Calculated properties

optB88-vdW//r²SCAN+rVV10 run on amorphous HfO₂ surface with an OH density of 6.7 nm⁻², Si2H6 adsorbed, 1.19 nm² cell (remark: not checked against measurements; one patch of a glass that a learned potential made) finished: molecular adsorption energy, E(surface + molecule) − E(surface) − E(molecule) = -0.68 eV
ωB97M-V//r²SCAN+rVV10 run on SiO₂(101) (α-cristobalite, 4.9 Si-H/nm²), methoxo(methyl)bis(methylcyclopentadienyl)hafnium adsorbed, 1.63 nm² cell (remark: not checked against measurements) finished: molecular adsorption energy, E(surface + molecule) − E(surface) − E(molecule) = -0.72 eV
HSE06-D3(BJ)//r²SCAN+rVV10 run on Cu2O(100) with 5.6 bridging OH per nm² (a model of copper's native oxide), carrying the product of O-H* + MoO2(acac)2 → O-MoO2(acac)* + Hacac, H2 adsorbed, 1.43 nm² cell (remark: not checked against measurements; the precursor's own reaction is doubtful) finished: molecular adsorption energy, E(surface + molecule) − E(surface) − E(molecule) = -0.13 eV
RPBE//r²SCAN+rVV10 run on bare W(110) surface, (tert-butyl)(dimethylamino)dimethylsilane adsorbed, 1.13 nm² cell (remark: not checked against measurements) finished: molecular adsorption energy, E(surface + molecule) − E(surface) − E(molecule) = 0.80 eV